Simulation summary

Formula  Case  Method  Remark  Result
solid Ga(C8H11N2)2(Me) (C8H11N2 has SMILES CC(C)N=Cc1ccc[n-]1)  molecular solid in P21/c, primitive cell of 8 formula units, assumed to pack like the corresponding aluminum compound  PBE0-D4//rev-vdW-DF2  the same calculation in rev-vdW-DF2 missed its lab check on differences between like compounds  E_sub (no ZPE or thermal corrections) 125.6 kJ/mol; ΔH_sub(298 K) estimated as ΔE_static − 2RT 120.7 kJ/mol; D4 vdW part of the vibrationless sublimation energy 127.2 kJ/mol
dissociative electron attachment to gas-phase MgCl(NiPr2) producing MgCl⁻ and NiPr2  -  r2SCAN-D4//ωB97X-D3(BJ)  not checked against measurements  thermochemical onset at 0 K 1.43 eV